Simulation summary

Compound; Symmetry; Case; Method; Remark; Principal ⁶⁹Ga hyperfine value (smallest in size) [MHz]; Principal ⁶⁹Ga hyperfine value (middle in size) [MHz]; Principal ⁶⁹Ga hyperfine value (largest in size) [MHz]
β-Ga2O3; C2/m; Hf on Ga's site next to Zn on Ga's site, charge +1, spin 1/2, on the Ga site with 4 O at a mean 1.84 Å and the Ga site with 6 O at a mean 2.00 Å, about C1 symmetry, nucleus: Ga with 4 O at 1.83 to 1.88 Å, 3.26 Å from the atom with the most spin; hybrid DFT (HSE06); the isotropic part lacks core polarization; -29.3; -30.4; -31.2
GaP; -; Pt(Ga), charge -2, spin 1/2, about Cs symmetry, nucleus: Ga with 4 P at 2.32 to 2.38 Å, 3.72 Å from the atom with the most spin, mean of 3 alike; hybrid DFT (HSE06); the isotropic part lacks core polarization; 111; 113; 128
GaN; -; S(N)–Ca(Ga) center, charge +1, spin 1/2, about Cs symmetry, nucleus: Ga with 4 N at 1.90 to 2.02 Å, 2.02 Å from the atom with the most spin; hybrid DFT (HSE06); the isotropic part lacks core polarization; -60.5; -63.2; -68.3
GaAs; -; Wᵢ, charge +1, spin 1/2, about C3v symmetry, nucleus: Ga with 4 As at 2.44 to 2.46 Å, 4.73 Å from the atom with the most spin, mean of 3 alike; hybrid DFT (HSE06); the isotropic part lacks core polarization; 18.4; 18.5; 22.8